Relaxed structures from a DFT study of the aqueous cleavage of the Si-O bond of Si(OSi(OH)3)(OH)2-OSi(OH)3 (a cluster model of SiO2) by water (helped by H3PO4); 3 further explicit waters

They can include metastable forms and fragments. Learned potentials proposed many of the starting structures.

The reactants' complex (19 H, 18 O, 1 P and 3 Si atoms, singlet), relaxed in B3LYP-D4 in a continuum of water:
41
pbc="F F F"
O 2.53 0.932 -2.695
Si 1.725 0.351 -1.401
O 0.352 -0.449 -1.813
O 1.406 1.694 -0.534
O 2.629 -0.717 -0.583
Si 2.815 -1.735 0.673
O 4.322 -2.33 0.511
O 2.662 -0.979 2.101
O 1.701 -2.921 0.531
Si 0.124 -3.318 0.662
O -0.146 -4.795 0.034
O -0.773 -2.238 -0.189
O -0.361 -3.291 2.217
O -1.769 3.19 0.303
O -1.786 0.958 3.376
P -0.851 0.362 2.228
O -0.23 1.572 1.57
O -1.91 -0.336 1.257
O 0.102 -0.674 2.757
O -0.269 3.467 -1.8
O -3.276 1.341 -0.563
O -1.57 1.183 -2.742
H 2.804 0.322 -3.396
H -0.384 0.095 -2.209
H 0.838 1.607 0.281
H 4.661 -2.947 1.176
H 1.733 -0.789 2.407
H 0.291 -5.567 0.425
H -0.339 -1.657 -0.873
H -0.261 -2.397 2.629
H -1.146 2.607 0.875
H -2.473 2.506 -0.048
H -2.243 0.29 3.916
H -1.219 3.44 -0.511
H -1.531 -1.078 0.698
H 0.057 4.307 -2.158
H 0.511 2.985 -1.436
H -2.801 1.175 -1.412
H -2.937 0.652 0.048
H -1.171 2.076 -2.635
H -1.817 1.107 -3.677

The products' complex (19 H, 18 O, 1 P and 3 Si atoms, singlet), relaxed in B3LYP-D4 in a continuum of water:
41
pbc="F F F"
O 1.776 -0.136 3.701
Si 1.37 -0.277 2.124
O 1.92 -1.649 1.452
O -0.264 -0.248 1.917
O 2.077 0.984 1.404
Si 2.112 2.35 0.514
O 0.574 2.871 0.28
O 2.902 2.105 -0.885
O 1.413 0.276 -2.237
Si 1.732 -1.329 -2.138
O 2.942 -1.62 -1.089
O 0.362 -2.141 -1.734
O 2.334 -1.895 -3.547
O 0.484 -3.682 0.636
O -0.884 1.454 -1.523
P -2.033 0.657 -0.994
O -2.896 1.425 0.063
O -1.549 -0.698 -0.327
O -2.998 0.23 -2.127
O -1.402 2.197 2.057
O 2.965 3.504 1.284
O -4.992 -1.272 -1.572
H 1.513 -0.835 4.317
H 1.32 -2.433 1.265
H -0.728 0.592 2.167
H 0.033 2.406 -0.409
H 2.483 1.447 -1.492
H 2.707 -1.599 -0.131
H -0.378 -1.647 -1.317
H 1.837 -1.732 -4.363
H -0.42 -3.752 0.981
H 0.384 -3.324 -0.272
H 0.512 0.653 -2.049
H -2.391 1.773 0.87
H -1.04 -0.583 0.539
H -1.707 2.763 2.782
H -0.676 2.674 1.589
H -5.649 -0.812 -1.024
H 2.766 3.712 2.208
H -3.795 -0.369 -1.878
H -4.719 -2.039 -1.042

An intermediate (19 H, 18 O, 1 P and 3 Si atoms, singlet), relaxed in B3LYP-D4 in a continuum of water:
41
pbc="F F F"
O 2.124 -2.197 1.785
Si 0.676 -2.548 1.161
O 0.697 -2.546 -0.505
O 0.337 -4.031 1.752
O -0.501 -1.505 1.517
Si -1.11 0.024 1.413
O 0.29 0.821 2.111
O -2.716 -0.868 0.685
O -0.934 0.823 -0.013
Si -0.622 0.782 -1.604
O -0.385 2.259 -2.204
O 0.737 -0.132 -1.838
O -1.887 0.144 -2.43
O 0.96 3.975 -0.685
O 2.08 1.939 0.855
P 3.262 1.137 0.248
O 3.033 1.008 -1.304
O 4.451 2.179 0.353
O 3.546 -0.16 0.917
O -2.187 0.584 2.537
O -4.248 0.682 -0.871
O -1.974 -2.425 -1.427
H 2.628 -1.404 1.45
H 1.312 -3.147 -0.956
H -0.537 -4.412 1.583
H 0.631 0.45 2.938
H -3.36 -0.251 0.237
H 0.097 2.938 -1.651
H 0.763 -1.028 -1.421
H -2.027 -0.821 -2.281
H 0.387 4.536 -0.14
H 1.387 3.353 -0.056
H 1.309 1.416 1.399
H 2.183 0.53 -1.56
H 5.313 1.857 0.038
H -2.505 -1.551 -0.003
H -1.804 1.22 3.16
H -4.336 1.615 -0.621
H -3.567 0.67 -1.575
H -1.05 -2.707 -1.263
H -2.454 -3.209 -1.731

An intermediate (19 H, 18 O, 1 P and 3 Si atoms, singlet), relaxed in B3LYP-D4 in a continuum of water:
41
pbc="F F F"
O 1.455 -1.324 2.952
Si 0.88 -1.586 1.44
O 1.605 -2.848 0.678
O -0.73 -1.771 1.553
O 1.339 -0.299 0.591
Si 1.008 0.946 -0.423
O -0.424 1.748 -0.225
O 2.088 1.333 -1.606
O 0.2 -0.228 -1.667
Si 0.749 -1.57 -2.515
O -0.433 -2.672 -2.421
O 0.952 -1.216 -4.09
O 2.17 -2.049 -1.896
O -2.05 0.706 1.98
O -2.221 0.211 -1.742
P -3.06 -0.814 -0.996
O -4.253 -1.186 -1.982
O -3.799 -0.151 0.23
O -2.288 -2.045 -0.577
O 1.389 4.649 0.418
O 1.812 2.097 0.765
O 1.582 1.473 3.28
H 1.179 -1.891 3.688
H 1.356 -3.763 0.877
H -1.295 -1.926 0.741
H -1.195 1.464 -0.756
H 2.831 1.891 -1.332
H -1.142 -2.544 -1.734
H 1.7 -0.666 -4.367
H 2.141 -2.431 -0.99
H -1.576 -0.15 2.052
H -1.47 1.245 1.407
H -0.851 -0.064 -1.766
H -4.841 -1.893 -1.664
H -3.172 0.211 0.942
H 2.116 5.091 -0.049
H 0.61 4.791 -0.145
H 1.704 1.877 1.752
H 1.655 3.086 0.633
H 0.738 1.776 3.648
H 1.541 0.492 3.316
